Calculated properties

At the rev-vdW-DF2 level, HCl adsorbate on the clean (111) surface of aluminum (coverage 0.91 per nm², reacted: split into Cl (on Al) and H (on Al), 1 Cl-H bond opened) (remark: the same calculation in r2SCAN+rVV10 missed its lab check; other products may be lower) shows a ΔE_ads, reactive, from the gas phase (exothermic < 0) of -1.18 eV. According to r2SCAN meta-GGA, wurtzite ZnO with Mg on 33.3% of the cation sites ((0001) film at -3% biaxial strain, one quasi-random Zn32Mg16O48 cell) (remark: not checked against measurements) has a static dielectric tensor component ε11 = ε22 at constant strain (3 ∥ c) of 7.03 and an ε33^S (static) of 7.65. According to r²SCAN+rVV10, Si(nPr)Cl3 adsorbed on hydroxylated α-Al2O3(0001), with 15.3 bridging OH per nm² (molecular adsorption, coverage 0.73 nm⁻²) (remark: not checked against measurements) has an adsorption energy (negative if bound) of -0.70 eV. According to GGA-PBEsol, Mg replacing Ti in tetragonal Al3Ti (#139) (D0_22 structure) (remark: not checked against measurements) has a relative formation energy of Mg (most stable site = 0) under extreme Al-rich conditions, at which a native defect forms at no energy cost of 0.00 eV, a relative formation energy of Mg (most stable site = 0) under extreme Ti-rich conditions, at which a native defect forms at no energy cost of 1.32 eV and an E_f − E_f,min for Mg sites at mid-range chemical potentials of 0.07 eV. At the r²SCAN+rVV10 level, a free-standing (001) film of 5 cation layers cut from α-PbO2-type (Pbcn) GeO2 (indexed on a 4.3 × 5.3 × 4.8 Å cell, bare) (remark: not checked against measurements) shows a cation interlayer distance d_1,2, counted from the surface and averaged over the two sides of the slab of 2.400 Å and a cation interlayer distance d_2,3, counted from the surface and averaged over the two sides of the slab of 2.398 Å. According to r²SCAN+rVV10, the etch step *IrO2 + *O → IrO3(g) (the Ir is an adatom, and takes O from the terrace) on Ir(111) with 1.0 O per nm² on its terrace (1.02 nm² cell) (remark: not checked against measurements) has a reaction energy to the adsorbed products, before desorption of 0.97 eV. According to HISS, V_O near the SiO2/4H-SiC interface, polar (0001) and (000-1) faces (0.9 Å into a-SiO2 from interface 1 (a-SiO2 on Si-face (0001) 4H-SiC)) (remark: one site in one model; shallow levels aren't counted) has a favored charge state with the Fermi energy at the 4H-SiC VBM of 2 e and a q at EF = E_CBM (4H-SiC) of 0.00 e. According to PBE0-D3(BJ)//ωB97X-D3(BJ), the gas-phase dissociative ionization e⁻ + ZrCl(NMe2) → ZrCl⁺ + NMe2 + 2 e⁻ (remark: not checked against measurements; a ground state's spin is unsure) has a thermodynamic energy threshold E_thr at 0 K of 10.53 eV. At the r²SCAN ΔSCF on r²SCAN+rVV10 geometries level, a C atom (in C5H8O2; bonded to O and 3 C; C-O 1.42 Å, C-C 1.49 to 1.52 Å) of reacted acetylacetone (enol) (turned into C6H11O2 (with CH3 from the slab, on Si)) on CH3-terminated amorphous SiO2 (4.1 Si-CH3 nm⁻²) (0.69 nm⁻² coverage) (remark: not checked against measurements; one small patch, and a learned potential made the glass; other products may be lower) shows a C 1s core-level shift relative to C bonded to O and 2 C in gas-phase Hacac (heavy-atom neighbors at 1.31, 1.38 and 1.49 Å) of -1.51 eV, an initial-state part of the C 1s shift (relative to C bonded to O and 2 C in gaseous Hacac, 1.31, 1.38 and 1.49 Å from its heavy neighbours) of -0.80 eV and a final-state (screening) part of the C 1s shift (relative to C bonded to O and 2 C in gaseous Hacac, 1.31, 1.38 and 1.49 Å from its heavy neighbours) of -0.71 eV. According to DLPNO-CCSD(T)/CBS//B3LYP-D4 plus ωB97M-V/SMD solvation, the Si–N bond-breaking reaction between HF and Si(OH)F2-NHSiH3 (silicon nitride in the cluster approximation) under aqueous conditions (microsolvated by 3 extra waters, 1 mol/L etchant, associative route) (remark: this method missed its lab check; ωB97M-V's Si-N barriers are far below those from measured etch rates) has a Gibbs energy of activation at 25 °C taken as the largest increase from the reactants or any preceding minimum of 44.8 kJ/mol and a log10 of the reaction rate per bond in 1/s from the Eyring equation at 25 °C with 1 M etchant of 4.9. At the r²SCAN+rVV10 level, interstitial Si in 2H-MoTe2 (P63/mmc) (remark: a lower state may be missing; the spin is unsure) shows a number of unpaired spins in charge state +1 of 1, a number of unpaired spins in charge state 0 of 0.0 and a m_loc(Si), q = +1, PAW-sphere projection of 0.00 μ_B. According to r²SCAN-D4//ωB97X-D3(BJ), dissociative electron capture by gaseous SnHCl3 to give SnHCl2 + Cl⁻ (remark: not checked against measurements) has a thermodynamic energy threshold E_thr at 0 K of 0.09 eV. At the r²SCAN ΔSCF level, an O atom (neighbours Ga at 1.84 Å (which has 4 O), Ga at 1.85 Å (4 O), Ga at 1.88 Å (4 O); 3.72 Å from the defect) at an O vacancy holding one H (charge +1; as H on metal; the missing O was bonded to 3 Ga; nearest metals Ga at 1.7 Å, Ga at 1.9 Å, Ga at 2.1 Å, Ga at 3.3 Å and Ga at 3.4 Å) in Ga2O3 (amorphous) (remark: not checked against measurements; a learned potential made the glass; without the cell's charged background, about 0.2 eV higher per unit of positive charge) shows an O 1s core-level binding energy shift relative to the O average in the defect-free film of 0.64 eV. According to r²SCAN on r²SCAN+rVV10 geometries, a surface Si atom (bonded to 3 Si, and to C of the adsorbate; 1.9 Å below the adsorbate-free surface's top heavy atom) beside reacted AlMe3 (split into C2H6AlCl (with Cl from the slab, with no bond to the surface) and CH3 (on Si)) on Cl-terminated Si(100)-(2×1) (one Cl per dimer atom) (0.85 nm⁻² coverage) (remark: other products may be lower) has a Q_Bader of Si (ground state) of 0.86 e and a Bader charge of Si with the core hole (hole charge included) of -0.65 e. At the HSE06+rVV10 on r²SCAN+rVV10 geometries level, single Fe atom on freestanding 1T-PtSe2 monolayer with one Se vacancy in the top Se layer (remark: not checked against measurements; an electronic state is unsure; from below, a trap on the path costs more to leave; assumes that the spin changes freely; leaving the opening costs more) shows a penetration barrier from above, relative to the landing site of 1.88 eV and a permeation barrier through the sheet from the lower side, relative to the adsorption site where the atom lands of 0.78 eV. At the a collision-limit estimate on ωB97M-V//PBE0-D3(BJ) level, the gas-phase reaction TaF2(OH)3 → TaF2(OH)2 + OH (remark: not checked against measurements) shows a log10 of an upper bound on the high-pressure rate constant in s⁻¹ at 200 °C of -33.9, a log10 of an upper bound on the high-pressure rate constant in s⁻¹ at 300 °C of -24.8 and a log10 of an upper bound on the high-pressure rate constant in s⁻¹ at 400 °C of -18.4. According to optB88-vdW on rev-vdW-DF2 geometries, an ordered monolayer of the thiol C6H6S (R-SH → RS* + H*, R = phenyl, H* on a surface anion) on clean (001) surface of monoclinic HfO2 (surface density 3.79 molecules per nm², 2 in each cell) (remark: this kind of calculation missed its lab check; such changes were mostly too negative) has a ΔΦ (vacuum level shift, no band bending) of -1.30 eV. According to RPBE//r²SCAN+rVV10, the reaction Hf* + 4 F* + 2 NH3(g) → Hf vacancy + HfF4(NH3)2(g) at a top Hf atom (originally bonded to 6 F) on (100) surface of HfF4 (cell area 1.52 nm²) (remark: not checked against measurements) has an energy of the overall reaction per atom removed of -0.44 eV. At the transition-state theory on r²SCAN+rVV10 (no better than guessing on published processes) level, the initial uptake of bis(ethylcyclopentadienyl)ruthenium after the inhibitor diethyl disulfide (100 Pa; a full layer wherever it stays) on clean Ru(0001) vs. SiOCH modelled as methylated a-SiO2 with 2.8 Si-CH3/nm² and 1.4 OH/nm² (P_prec = 10 Pa) (remark: this method missed its lab check on sticking probabilities; first steps on ideal surfaces, not a film's selectivity; one patch of a glass that a learned potential made; the limits are for a further step that takes 1 s or no time; the slab may have a lower form; this approach missed its lab check on selectivity; uptake on Ru(0001) is rough; uptake on SiOCH may be too high) shows a lower limit of log_10[R_uptake(Ru(0001))/R_uptake(SiOCH)] at 150 °C of 11.8 and an upper end of the range of log10(rate on Ru(0001) / rate on SiOCH) for uptake at 150 °C of 15.7. According to r²SCAN+rVV10//rev-vdW-DF2, layer of O adatoms on the (0001) surface of Co (A = 0.85 nm²) (remark: not checked against measurements; its magnetic state may differ from rev-vdW-DF2's) has a ΔEf per adsorbate at 16.5 nm^-2 vs. O2(g), mean of -1.93 eV. According to LAK on r²SCAN geometries, an In atom (bonded to 4 O; to 5 O without the defect; 2.37 Å from the defect) at an O vacancy holding one H (charge +1; as H on metal; the missing O was bonded to 4 In; nearest metals In at 2.0 Å, In at 2.1 Å, In at 2.4 Å, In at 2.4 Å and In at 3.7 Å) in amorphous In2O3 (remark: such values missed their lab check, which had only other elements; a learned potential made the glass; the sign means little, as η is near 1) has a ¹¹⁵In nuclear quadrupole coupling constant (C_Q) of 223 MHz. At the r²SCAN+rVV10 on rescaled rev-vdW-DF2 geometries level, Mg in place of one Al atom 4.1 Å below the Al/Co-terminated CoAl(110) surface (remark: the same calculation in rev-vdW-DF2 missed its lab check on pure metals; the slab may have a lower magnetic state) shows an energy to replace one aluminum atom with magnesium using the elemental solids as reservoirs of 1.64 eV. According to ωB97X-D3(BJ), gaseous InF⁺ (doublet, cation of: indium monofluoride) has a zero point energy (ZPE) of 0.038 eV and a harmonic wavenumber (ωe) of 608 cm⁻¹. At the scalar-relativistic PBE0 level, a neutral Fe atom interacting with a neutral Se atom in vacuum (lowest-lying state found, classical elastic scattering, repulsive part of the interaction, vs. relative kinetic energy) (remark: not checked against measurements) shows a diffusion cross-section Q⁽¹⁾ at E = 100 eV of 3.69 Å², a diffusion cross-section Q⁽¹⁾ at E = 300 eV of 2.32 Å², a diffusion cross-section Q⁽¹⁾ at E = 1000 eV of 1.24 Å² and a diffusion cross-section Q⁽¹⁾ at E = 3000 eV of 0.620 Å². At the r2SCAN meta-GGA level, the V_Cu–P complex in tetragonal CuAl2 (#140) (P with 2 Cu and 8 Al neighbors) shows a q_Bader(P) of -2.10 e and a phosphorus atomic volume V from Bader partitioning of 23.5 Å^3. According to HSE06 on r²SCAN geometries, an In atom (bonded to 5 O at 2.06 to 2.24 Å) in amorphous InGaZnO4 of low density (5.53 g/cm³) (defect-free, quenched sample 6) (remark: such values missed their lab check, which had only other elements; a learned potential made the glass) has a ¹¹⁵In nuclear quadrupole coupling constant (C_Q) of 189 MHz. According to B2GP-PLYP-D3(BJ)//ωB97X-D3(BJ), the gas-phase dissociative electron attachment e⁻ + MoCp(NH2) → MoCp + NH2⁻ (remark: not checked against measurements) has a thermodynamic energy threshold E_thr at 0 K of 3.78 eV. According to RPBE//r²SCAN+rVV10, the etch step SF6(g) → F (on 1 Al) + SF5 (on 2 Ru), where the SF5 is held only through its F, with no bond from its S to the surface (SF6 breaking its S-F bond) on RuAl(110) at zero adsorbate coverage (cell area 1.00 nm²) (remark: not checked against measurements; its electronic state is in doubt; r2SCAN+rVV10's magnetism here may be an artefact) has an activation energy from the adsorbed state of 0.26 eV, an energy of the TS referenced to the separated reactants of 0.43 eV, a reverse activation barrier, Ea,rev of 2.74 eV and a largest cumulative energy rise between any state and a later one on the reaction pathway of 0.43 eV. According to B3LYP-D4/C-PCM with no outer waters, aqueous [Zn(C2H8N2)(OH)(H2O)2]⁺ (distorted trigonal bipyramidal, singlet, ligand bound by 2 amine N; ligand, in any protonation state: ethylenediamine) has a largest harmonic vibrational wave number ν̃ of 3838 cm⁻¹. According to optB88-vdW//rev-vdW-DF2, CH3OH* + Cl* → CH3O* + HCl* on Ni(111) (remark: the same calculation in rev-vdW-DF2 missed its lab check) has a reaction barrier referenced to the separately adsorbed reactants of 1.22 eV. According to r²SCAN+rVV10 with PBEsol's Born charges and ε∞, (La, V) co-doped rutile TiO2 with 1 La and 1 V on Ti sites in 8 formula units (most stable of the configurations considered, sp. gr. P1, a ≤ b (ideal rutile axes), single domain at 0 K, cell fixed at its stress-free shape and volume) (remark: this method missed its lab check; the rutile cell is partly reconstructed; the cell is polar, so this may be a frozen ferroelectric's response; undoped rutile TiO2 comes out much too soft) has an εr along c between E = −1 and +1 MV/cm of 36.3, an electric polarisation induced by a 1 MV/cm field in the less polarisable sense of the c axis of 3.09 μC/cm2, a Wst at 1 MV/cm (along c, stiffer sense) of 1.54 J/cm³, a field-induced polarization at 1 MV/cm along c (softer field polarity) of 3.16 μC/cm2 and a stored energy density at 1 MV/cm along c (softer field polarity) of 1.58 J/cm³. At the r2SCAN meta-GGA level, interstitial O in a non-crystalline In-Ga-Zn mixed oxide (In:Ga:Zn = 3:2:1 by moles of metal) (charge 0, as a peroxide ion, with O bonded to Ga at 1.86 Å, In at 2.18 Å, and O bonded to Ga at 2.16 Å, In at 2.17 Å) (remark: a learned potential made the glass) shows a length of the O-O bond of 1.467 Å, a highest harmonic wavenumber of the defect with the host atoms frozen of 904 cm⁻¹ and an avg. Bader charge per atom of that O of -0.70 e.